Compound; Case; Method; Remark; Change in adsorption energy from the clean surface (positive if weaker) [eV]
Ru(dmpd) adsorbed on Ru(10-15) precovered with 13.3 O per nm²; 1.35 nm² cell, dmpd: 2,4-dimethylpentadienyl; optB88-vdW//rev-vdW-DF2; "the same calculation in rev-vdW-DF2 missed its lab check on clean surfaces; the search may have missed a lower arrangement of the layer; it binds differently on the clean surface"; 1.69